DFT results

ωB97M-V//ωB97X-D3(BJ) run on gas-phase reaction HfCpCl3 + Si(NH2)(OSiH3)3 → Hf(NH2)Cl3 + Si(OSiH3)3(cyclo[CHCHCHCHCH]), second reactant: a molecular model of an amino group on oxide; surface modeled: silicon oxynitride (remark: not checked against measurements) finished: H(products) − H(reactants) at 298 K = 134.3 kJ mol⁻¹, free enthalpy of reaction ΔrG at 100 °C and 1 bar = 129.2 kJ mol⁻¹, free enthalpy of reaction ΔrG at 200 °C and 1 bar = 127.8 kJ mol⁻¹, free enthalpy of reaction ΔrG at 300 °C and 1 bar = 126.2 kJ mol⁻¹, free enthalpy of reaction ΔrG at 400 °C and 1 bar = 124.7 kJ mol⁻¹
optB88-vdW//PBE0-D3(BJ) run on the gas-phase reaction Rh(C2H4)2Cp → Rh(C2H4)2 + Cp (remark: not checked against measurements) finished: 298 K enthalpy of reaction = 331.7 kJ mol⁻¹
PBE0-D3(BJ) run on gas-phase reaction Sb(NEt2)3 + NH3 → Sb(NH2)(NEt2)2 + HNEt2 (remark: not checked against measurements) finished: molar enthalpy of reaction, Δ_rH_m, at 298 K = 0.8 kJ mol⁻¹, ΔS of reaction at T = 298 K and p = 1 bar = 41 J/(mol K)
r²SCAN-D4//PBE0-D3(BJ) run on the gas-phase reaction AlH2(SiMe3) → AlH + SiHMe3 (remark: not checked against measurements) finished: molar enthalpy of reaction, Δ_rH_m, at 298 K = 116.0 kJ mol⁻¹
PBE0-D3(BJ) run on gas-phase reaction Al(N(CH3)2)(CH3)2 → Al(CH3N)(CH3)2 + CH3 (remark: not checked against measurements) finished: 298 K enthalpy of reaction = 354.1 kJ mol⁻¹, molar reaction entropy at 298 K, 1 bar = 187 J/(mol K)
PBE0-D3(BJ) run on gas-phase reaction La(OMe)3 + H2O → La(OH)(OMe)2 + MeOH (remark: not checked against measurements) finished: molar enthalpy of reaction, Δ_rH_m, at 298 K = 7.5 kJ mol⁻¹, ΔS of reaction at T = 298 K and p = 1 bar = 18 J/(mol K)
PW6B95-D3(BJ)//ωB97X-D3(BJ) run on VOCl3 + Si2H6 → VH(O)Cl2 + SiH3SiH2Cl (gas-phase ligand exchange) (remark: not checked against measurements) finished: H(products) − H(reactants) at 298 K = 48.6 kJ mol⁻¹
r²SCAN-D4//PBE0-D3(BJ) run on gas-phase reaction AlBrCl2 → AlBrCl + Cl (remark: not checked against measurements) finished: 298 K enthalpy of reaction = 469.8 kJ mol⁻¹
ωB97M-V//PBE0-D3(BJ) run on gas-phase reaction Ge2H6 → GeH(GeH3) + H2 (remark: not checked against measurements) finished: molar enthalpy of reaction, Δ_rH_m, at 298 K = 153.3 kJ mol⁻¹, reaction free energy at 298 K and 1 bar = 111 kJ mol⁻¹, reaction free energy at 500 K and 1 bar = 82 kJ mol⁻¹, reaction free energy at 700 K and 1 bar = 53 kJ mol⁻¹
rev-vdW-DF2//PBE0-D3(BJ) run on the gas-phase reaction NHNH → H2 + N2 (remark: not checked against measurements) finished: 298 K enthalpy of reaction = -177.8 kJ mol⁻¹
ωB97M(2)//PBE0-D3(BJ) run on the gas-phase reaction Al(NHMe)3 → AlH(NHMe)2 + HN=CH2 (remark: not checked against measurements) finished: molar enthalpy of reaction, Δ_rH_m, at 298 K = 175.8 kJ mol⁻¹
PBE0-D3(BJ)//ωB97X-D3(BJ) (ωB97X-V for some structures) run on gas-phase oxidative addition Ru(PhEt) + HI → RuH(PhEt)I, PhEt: ethylbenzene (remark: the same calculation in ωB97M-V missed its lab check on transition metals' reaction enthalpies) finished: H(products) − H(reactants) at 298 K = -269.3 kJ mol⁻¹
ωB97M-V//ωB97X-D3(BJ) run on gas-phase reaction MoOF4 + cyclo[NHSiH2NHSiH2] → MoO(cyclo[NSiH2NHSiH2])F3 + HF, second reactant: a molecular model of a silazane ring of two Si; surface modeled: silicon nitride (remark: not checked against measurements; a structure keeps a stray imaginary mode) finished: H(products) − H(reactants) at 298 K = 22.4 kJ mol⁻¹, free enthalpy of reaction ΔrG at 100 °C and 1 bar = 27.9 kJ mol⁻¹, free enthalpy of reaction ΔrG at 200 °C and 1 bar = 30.2 kJ mol⁻¹, free enthalpy of reaction ΔrG at 300 °C and 1 bar = 32.5 kJ mol⁻¹, free enthalpy of reaction ΔrG at 400 °C and 1 bar = 34.9 kJ mol⁻¹
RPBE//PBE0-D3(BJ) run on gas-phase reaction CH2CHCHCCCH2 → CH2CCCHCCH + H2 (remark: not checked against measurements) finished: 298 K enthalpy of reaction = 175.7 kJ mol⁻¹
CCSD(T)//PBE0-D3(BJ) run on the gas-phase reaction SiF3(NEtMe) → SiHF3 + MeN=CHMe (remark: not checked against measurements) finished: molar enthalpy of reaction, Δ_rH_m, at 298 K = 146.4 kJ mol⁻¹
ωB97M-V//ωB97X-D3(BJ) run on gas-phase N2H4 activation by CuCl through oxidative addition to yield Cu(NH2)2Cl (remark: this method missed its lab check on transition metals' reaction enthalpies; spin-contaminated) finished: H(products) − H(reactants) at 298 K = 1.8 kJ mol⁻¹, free enthalpy of reaction ΔrG at 100 °C and 1 bar = 49.3 kJ mol⁻¹, free enthalpy of reaction ΔrG at 200 °C and 1 bar = 61.6 kJ mol⁻¹, free enthalpy of reaction ΔrG at 300 °C and 1 bar = 73.6 kJ mol⁻¹, free enthalpy of reaction ΔrG at 400 °C and 1 bar = 85.1 kJ mol⁻¹